First-principles data

r²SCAN run on amorphous InGaZnO4 of low density (5.53 g/cm³), O atom (bonded to 4 Zn; 3.17 Å from the defect) at an O vacancy holding two H (charge +2; as one H on metal and a hydroxyl; the missing O was bonded to 4 In; nearest metals In at 2.3 Å, In at 2.3 Å, In at 2.3 Å, In at 2.6 Å and Ga at 3.6 Å) (remark: such values missed their lab check; a learned potential made the glass; the sign means little, as η is near 1) finished: C_Q(¹⁷O) = -2.24 MHz, electric-field-gradient (EFG) asymmetry η = 0.94